## sillenite Bi12SiO20, Cl incorporated on the O sublattice (ClO), site 8c at 0.2 0.2 0.2
r2SCAN with HSE06 band edges results
remark: further charges may be stable
number of unpaired spins in charge state +1: 0.00
number of unpaired spins in charge state 0: 1

## Al4C2SeS in #82, S vacancy (VS)
r2SCAN with HSE06 band edges results
remark: further charges may be stable
number of unpaired spins in charge state +2: 0.00
number of unpaired spins in charge state +1: 1
number of unpaired spins in charge state 0: 0.00

## alumotantite (AlTaO4), Ni incorporated on the Ta sublattice (NiTa)
r2SCAN with HSE06 band edges results
remark: further charges may be stable
number of unpaired spins in charge state +1: 2
number of unpaired spins in charge state -1: 0.00
number of unpaired spins in charge state -2: 3
number of unpaired spins in charge state -3: 2

## Sr3AlP3 in #64, P vacancy (VP), site 16g at 0.16 0.2 0.62
r2SCAN+rVV10 with HSE06 band edges results
remark: further charges may be stable
number of unpaired spins in charge state +3: 0.00
number of unpaired spins in charge state +2: 1
number of unpaired spins in charge state +1: 0.00

## Ca3Al2O6 in #139, Al antisite on the Ca site (AlCa), site 2a at 0 0 0
r2SCAN with HSE06 band edges results
number of unpaired spins in charge state +1: 0.00
number of unpaired spins in charge state 0: 1

## Pb2ZrTiO6 in P4mm, O vacancy, site 4d at 0.26 0.26 0.35
r2SCAN with HSE06 band edges results
remark: further charges may be stable
number of unpaired spins in charge state +2: 0.00
number of unpaired spins in charge state +1: 1
number of unpaired spins in charge state 0: 0.00

## brannerite-type MgV2O6 in #12, Mg antisite on the vanadium site (Mg_{V})
r2SCAN with HSE06 band edges results
number of unpaired spins in charge state -3: 0.00

## Zn2SiO4-III in Pnma, interstitial O
r2SCAN with HSE06 band edges results
number of unpaired spins in charge state +1: 1
number of unpaired spins in charge state 0: 0.00
number of unpaired spins in charge state -1: 1
number of unpaired spins in charge state -2: 0.00

## CuZn2AlSe4 in #121, Co incorporated on the Zn sublattice (CoZn)
r2SCAN with HSE06 band edges results
number of unpaired spins in charge state 0: 3
number of unpaired spins in charge state -1: 2

## antifluorite Na2Se in #225, As incorporated on the Se sublattice (AsSe)
r2SCAN+rVV10 with HSE06 band edges results
number of unpaired spins in charge state +1: 2
number of unpaired spins in charge state 0: 1
number of unpaired spins in charge state -1: 0.00

## BaTa2O6 in #162, Ta vacancy (VTa)
r2SCAN with HSE06 band edges results
number of unpaired spins in charge state +3: 2
number of unpaired spins in charge state +2: 1
number of unpaired spins in charge state +1: 0.00
number of unpaired spins in charge state 0: 1
number of unpaired spins in charge state -1: 0.00
number of unpaired spins in charge state -2: 1

## MgBeSe2 in #122, Mn incorporated on the Mg sublattice (MnMg)
r2SCAN with HSE06 band edges results
remark: Its formation energy is below zero at every Fermi level, so either the crystal takes up this defect in bulk, or a competing phase that would limit it isn't listed
number of unpaired spins in charge state +1: 4
number of unpaired spins in charge state 0: 5

## γ-TeO2 in #19, Te vacancy (VTe)
r2SCAN with HSE06 band edges results
number of unpaired spins in charge state +2: 0.00
number of unpaired spins in charge state +1: 1
number of unpaired spins in charge state 0: 2
number of unpaired spins in charge state -4: 0.00

## Mg2ZnO3 in #164, Li incorporated on the Zn sublattice (LiZn)
r2SCAN with HSE06 band edges results
remark: further charges may be stable
number of unpaired spins in charge state 0: 1
number of unpaired spins in charge state -1: 0.00

## CoGeTe in #61, Co vacancy (VCo)
r2SCAN with HSE06 band edges results
number of unpaired spins in charge state +1: 0.00
number of unpaired spins in charge state 0: 1

## ScAlTeO6 in #163, Al vacancy (VAl)
r2SCAN with HSE06 band edges results
remark: further charges may be stable
number of unpaired spins in charge state +2: 1
number of unpaired spins in charge state +1: 0.00
number of unpaired spins in charge state -1: 0.00
number of unpaired spins in charge state -2: 1
number of unpaired spins in charge state -3: 0.00

## K4GeSe4 in #218, Se self-interstitial (Se_{i})
r2SCAN+rVV10 with HSE06 band edges results
number of unpaired spins in charge state +2: 0.00
number of unpaired spins in charge state +1: 1
number of unpaired spins in charge state 0: 0.00
number of unpaired spins in charge state -2: 0.00

## WMoS4 in #187, S antisite on the W site (SW)
r2SCAN+rVV10 with HSE06 band edges results
number of unpaired spins in charge state 0: 0.00
number of unpaired spins in charge state -1: 1

## PbAs2O6 in #162, N incorporated on the O sublattice (NO)
r2SCAN with HSE06 band edges results
number of unpaired spins in charge state +1: 2
number of unpaired spins in charge state 0: 1
number of unpaired spins in charge state -1: 0.00

## defect chalcopyrite HgAl2Se4, Al vacancy (VAl), site 2b at 0 0 0.5
r2SCAN with HSE06 band edges results
remark: further charges may be stable
number of unpaired spins in charge state +3: 0.00
number of unpaired spins in charge state +2: 1
number of unpaired spins in charge state +1: 0.00
number of unpaired spins in charge state -1: 2
number of unpaired spins in charge state -2: 1
number of unpaired spins in charge state -3: 0.00

## BaAg2MgV2O8 in #147, Si incorporated on the vanadium sublattice (Si_{V})
r2SCAN with HSE06 band edges results
remark: further charges may be stable
number of unpaired spins in charge state 0: 1
number of unpaired spins in charge state -1: 0.00

## InAlSb2 in #115, Sb antisite on the In site (SbIn)
r2SCAN+rVV10 with HSE06 band edges results
remark: further charges may be stable
number of unpaired spins in charge state +2: 0.00
number of unpaired spins in charge state +1: 1
number of unpaired spins in charge state 0: 0.00

## w-AlN, Pd incorporated on the Al sublattice (PdAl)
r2SCAN with HSE06 band edges results
number of unpaired spins in charge state +2: 1
number of unpaired spins in charge state +1: 2
number of unpaired spins in charge state 0: 3
number of unpaired spins in charge state -1: 2
number of unpaired spins in charge state -2: 1
number of unpaired spins in charge state -3: 0.00

## SrMgP3O2N5 in #14, C incorporated on the O sublattice (CO), site 4e at 0.21 0.09 0.13
r2SCAN with HSE06 band edges results
number of unpaired spins in charge state +2: 0.00
number of unpaired spins in charge state +1: 1
number of unpaired spins in charge state 0: 0.00
number of unpaired spins in charge state -1: 1
number of unpaired spins in charge state -2: 0.00

## BaMg(CO3)2 in #148, Mg vacancy (VMg)
r2SCAN with HSE06 band edges results
number of unpaired spins in charge state 0: 0.00
number of unpaired spins in charge state -1: 1
number of unpaired spins in charge state -2: 0.00

## K3NbSe4 in #62, F incorporated on the Se sublattice (FSe), site 8d at 0.17 0.57 0.95
r2SCAN+rVV10 with HSE06 band edges results
remark: further charges may be stable
number of unpaired spins in charge state +1: 0.00
number of unpaired spins in charge state 0: 1

## delafossite AgInO2, N incorporated on the O sublattice (NO)
r2SCAN with HSE06 band edges results
remark: further charges may be stable
number of unpaired spins in charge state 0: 1
number of unpaired spins in charge state -1: 0.00

## CdSO4·H2O in #14, interstitial Li atom (Li_{i})
r2SCAN with HSE06 band edges results
remark: further charges may be stable
number of unpaired spins in charge state +1: 0.00
number of unpaired spins in charge state 0: 1

## Pb2Ti3O8 in #12, Cr incorporated on the Ti sublattice (CrTi), site 4h at 0 0.26 0.5
r2SCAN+rVV10 with HSE06 band edges results
number of unpaired spins in charge state +2: 0.00
number of unpaired spins in charge state +1: 1
number of unpaired spins in charge state 0: 2
number of unpaired spins in charge state -1: 3

## Ag2InAlTe4 in #82, In antisite on the Ag site (InAg), site 2a at 0 0 0
r2SCAN+rVV10 with HSE06 band edges results
number of unpaired spins in charge state +2: 0.00
number of unpaired spins in charge state +1: 1
number of unpaired spins in charge state 0: 0.00

## Ca2VO4Cl in #57, Ca antisite on the vanadium site (Ca_{V})
r2SCAN with HSE06 band edges results
number of unpaired spins in charge state +3: 0.00
number of unpaired spins in charge state +2: 1
number of unpaired spins in charge state +1: 0.00
number of unpaired spins in charge state 0: 1
number of unpaired spins in charge state -2: 1
number of unpaired spins in charge state -3: 0.00

## cubic HfV2O7 in #205, Hf self-interstitial (Hf_{i})
r2SCAN with HSE06 band edges results
remark: further charges may be stable
number of unpaired spins in charge state +4: 0.00
number of unpaired spins in charge state +3: 1
number of unpaired spins in charge state +2: 2
number of unpaired spins in charge state +1: 3